Calculated properties

Within r²SCAN, Fe$_{4}$AlSi$_{3}$ in P4/mmm, tetragonal is found to have a lattice parameter a of 3.885 angstrom, a length of lattice vector c of 5.505 angstrom, a crystal density of 6.687 g/cm3, a mean nearest-neighbour distance of 2.369 angstrom, a minimum first-shell distance around Al of 2.404 angstrom and a longest Al bond length in the first coordination shell of 2.404 angstrom.
RhMnNi2Se8 in C2/m (at 4 GPa) was studied in LDA (remark: not the ground state), where its net magnetization equals 0.20 Bohr magnetons per atom.
Cs$_{2}$TiCl$_{2}$Br$_{4}$ in I4/mmm, tetragonal was studied in GGA-PBEsol, where its theoretical lowest direct band-gap energy E$_{dir}$ equals 1.441 eV.
Within GGA-PBEsol, BaY$_{2}$N$_{2}$ in I4/mmm, tetragonal (on the lattice of BaY2O2) is found to have a theoretical energy band gap of 0.00 eV.
Mg$_{6}$CdAl in P4/mmm, tetragonal was studied in SevenNet-l3i5 (machine-learned potential), where its cell volume per atom equals 21.5 Å3/atom.
Ti$_{4}$CoSe$_{8}$ in C2/m, monoclinic was studied in AM05, where its net magnetization equals 0.11 Bohr magnetons per atom.
Hf2VW3 in P4/mmm was studied in GGA-PBEsol, where its cell volume per atom equals 16.7 Å3/atom.
Within GGA-PBEsol, Eu$_{2}$H$_{3}$I in P-3m1, trigonal is found to have a cell volume per atom of 17.1 Å3/atom.
Within r²SCAN, YbPd$_{2}$Pt in P4/mmm, tetragonal (+0.8% biaxial strain in the (001) plane) (remark: doubtful) is found to have a mean Fermi velocity ⟨v$_{F}$⟩ of 0.704 10⁵ m/s.
Within RPA@r²SCAN, GaS in P6$_{3}$/mmc, hexagonal (started as NiAs type) (remark: doubtful: it includes the strain energy of another functional's geometry) is found to have a formation energy from the elements of -0.45 eV per atom. When GaS (hexagonal, P63/mmc) is measured, the formation enthalpy is -209.2 kJ/mol, or -1.084 eV/atom (298 K).
SrB$_{2}$PbO$_{6}$ in R-3, rhombohedral was studied in GGA-PBEsol, where its electron effective mass equals 0.81 mₑ.
Within r²SCAN, LaCaPO in R-3m is found to have an electron effective mass of 1.89 mₑ.
Cs$_{2}$UO$_{4}$ in I4/mmm, tetragonal (+1.5% biaxial strain in the (001) plane) was studied in r²SCAN+D3(BJ), where its lowest zone-center optical phonon frequency (negative if imaginary) equals 67.47 cm⁻¹, its ε$_{∞}$ (isotropic average) equals 3.814, its static refractive index n(0) averaged over directions equals 1.953 and its optical birefringence (extraordinary minus ordinary) equals -0.212.
Within GGA-PBEsol, Ba$_{3}$SrNb$_{2}$O$_{9}$ in P-3m1, trigonal (+1.2% uniaxial strain along [11-20]) is found to have a theoretical lowest direct band-gap energy E$_{dir}$ of 3.054 eV.
Within r²SCAN+rVV10, Ge3SiC4 in P-6m2 (+2% uniaxial strain along [11-20], other dimensions held) is found to have an electron effective mass of 0.37 mₑ.
Ag2CoSnS4 in I-4 (+0.5% biaxial strain in the (001) plane) was studied in GGA-PBEsol, where its maximum site-projected spin moment equals 1.911 Bohr magnetons, its strain energy equals 0.189 meV atom⁻¹ and its mean in-plane stress (negative in compression) equals 0.283 GPa.
KCdCl$_{2}$Br in P4/mmm, tetragonal was studied in GGA-PBEsol (remark: without LO-TO splitting), where its highest phonon wavenumber at q = 0 (without LO–TO splitting) equals 253 cm⁻¹.
Within GGA-PBEsol, Nb6AgHg3 in Amm2 is found to have a Debye temperature (elastic) of 262.0 K.
Within r²SCAN, Ba$_{2}$PbScTi$_{2}$O$_{9}$ in P-3m1, trigonal is found to have a cell volume per atom of 13.1 Å3/atom.
Within r²SCAN, AlGeTaO6 in P42nm is found to have an electron effective mass of 0.75 mₑ.
CoPSe in P21/c (at 3 GPa) was studied in HSEsol, where its theoretical lowest direct band-gap energy E$_{dir}$ equals 1.492 eV.
Na$_{3}$AsS$_{4}$ in I-42m, tetragonal was studied in HSE, where its theoretical lowest direct band-gap energy E$_{dir}$ equals 3.595 eV.
Ti$_{2}$Au$_{2}$AlIn in P-4m2, tetragonal was studied in MS1 (remark: doubtful), where its electron effective mass equals 0.65 mₑ.
Within GGA-PBEsol, HfZrW$_{2}$C$_{4}$ in P2/m, monoclinic is found to have a Debye temperature (elastic) of 609.6 K.
Ga$_{4}$AlAsN$_{6}$ in R3, rhombohedral was studied in GGA-PBEsol (remark: doubtful: the cell is unstable against strain in DFT), where its Hill-averaged shear modulus G$_{H}$ equals 51.52 GPa, its VRH-averaged elastic modulus E equals 140.4 GPa, its c$_{11}$ equals 251.6 GPa, its c$_{12}$ equals 179.0 GPa, its c$_{13}$ equals 95.19 GPa and its c$_{33}$ equals 292.1 GPa.
UNCl in P4/nmm, tetragonal (+3% uniaxial strain along [001], other dimensions held) was studied in GGA-PBEsol (remark: doubtful), where its D(E) averaged from about 0.2 eV below to about 0.2 eV above E$_{F}$ equals 1.724 states/eV per atom and its electron spin polarization in an energy window around E$_{F}$ equals 99.45 %.
Within LAK, TaAu5 in P4/mmm (+0.75% uniaxial strain along [100]) is found to have a D(E) averaged from about 0.2 eV below to about 0.2 eV above E$_{F}$ of 0.402 states/eV per atom.
Pb$_{3}$SnSeTe$_{2}$S in Pmm2, orthorhombic was studied in evGW0@r²SCAN (remark: doubtful: the k-points may have missed a band edge, or a crossing of bands), where its theoretical energy band gap equals 0.49 eV.
MnFeGe in P6$_{3}$/mmc, hexagonal was studied in r²SCAN, where its D(E) averaged from about 0.2 eV below to about 0.2 eV above E$_{F}$ equals 0.903 states/eV per atom, its electron spin polarization in an energy window around E$_{F}$ equals -61.57 % and its maximum site-projected spin moment equals 3.579 Bohr magnetons.
Within r²SCAN+SOC, FePt$_{6}$Zn in P4/mmm, tetragonal is found to have a D(E) averaged from about 0.2 eV below to about 0.2 eV above E$_{F}$ of 0.702 states/eV per atom, a maximum site-projected spin moment of 3.459 Bohr magnetons and a largest orbital moment magnitude on any atom of 0.049 Bohr magnetons.
Within evGW0@r²SCAN, Ga2SbP in Pmc21 is found to have a theoretical energy band gap of 1.03 eV.
TaW$_{3}$S$_{4}$Se$_{4}$ in Imm2, orthorhombic (-2.4% biaxial strain in the (010) plane) was studied in HSE06+D3(BJ), where its cell volume per atom equals 17.5 Å3/atom.